Calculations on the reaction O-Ti(C5H5)(NMe2)2* + O3 → O-Ti(NMe2)2(C5H5O3)* (oxidant's insertion; following O-H* + TiCp(NMe2)3 → O-Ti(C5H5)(NMe2)2* + HNMe2; the grafted Ti is bonded to one O of the surface) on α-cristobalite SiO2(101) with 4.9 single silanols per nm² (1.63 nm² cell) with transition-state theory on RPBE//r²SCAN+rVV10 (remark: not checked against measurements; a higher saddle may lie on the way; one determinant describes ozone poorly) yield a log10 of the rate of crossing the barrier in s⁻¹ (from the gas at 1 Torr, per free site, 200 °C) of -2.9, a log10 of the rate of crossing the barrier in s⁻¹ (from the gas at 1 Torr, per free site, 300 °C) of -2.1 and a log10 of the rate of crossing the barrier in s⁻¹ (from the gas at 1 Torr, per free site, 400 °C) of -1.6.